ordered Ga0.5Al0.5N (P3m1), (11-20) slab, 9.4 Å film by LDA -> EA 3.77 eV
In (I4/mmm), (110) surface, 19.5 Å film by PBE -> γ_surf 0.36 J/m²; vs measured: In (I4/mmm): mean surface energy 0.674 J/m² (high temperature, near melting point)
ordered As2Se1.5S1.5, nanosheet by HSEsol (remark: doubtful: it includes the strain energy of another functional's geometry) -> mixing energy relative to isostructural As2Se3 and As2S3 sheets 2.167 meV/atom
WSeS (tungsten sulfoselenide) (C2/m), nanosheet, 1 layer by LDA -> VBM depth below vacuum 5.64 eV
lonsdaleite germanium, (10-10) slab, 13.8 Å film, hydrogen-capped by PBEsol+D3 -> VBM depth below vacuum 4.16 eV
Ni3Sn4 (C2/m), (001) slab, 15.0 Å film by SevenNet-0 (machine-learned potential) -> γ_surf 0.61 J/m²
SnGe2SiO8 (Imm2) by PBEsol -> formation energy from the elements -1.97 eV per atom
Pb4SnS2Te3 (R-3m) by BLYP -> electron band mass 0.17 mₑ
ordered Sc0.625Al0.375N (P-6m2), neutral vacant N site (site 2 of 5), 48-atom cell, from the pure elements by LDA (remark: doubtful: it includes the strain energy of another functional's geometry) -> ΔEf 4.49 eV
Bi2Sb2S3Te3, Br substituting for S (next to 3 Sb) in a sheet, 1 in 6 by PBE+D3(BJ) -> work function Φ 4.41 eV
tetrataenite (NiFe), (110) slab, 10.5 Å film by PBEsol -> γ_surf 2.75 J/m²
LiNbO3 (C2/c) by r2SCAN+D3(BJ)-ATM (remark: doubtful: it includes the strain energy of another functional's geometry) -> formation energy from the elements -2.76 eV per atom; vs measured: LiNbO3 (hexagonal, R3c): formation enthalpy -2.8299 eV/atom (298 K)
GeSiN2O (P2_1), (100) slab, 9.6 Å film by HSEsol -> EA 3.36 eV
Ba3CdFe2O6 (C2/m) by PBE -> Ba–neighbour distance averaged over the 8 closest atoms 2.817 Å
TaN (tantalum nitride) (P6_3/mmc), P substituting for N, 1 in 18 by PBE -> substitutional energy 3.70 eV
ordered Cd0.8Zn0.2Se (I-4m2) by PBEsol (remark: doubtful) -> relative permittivity εr (electronic contribution, averaged over directions) 8.690, static refractive index n(0) averaged over directions 2.948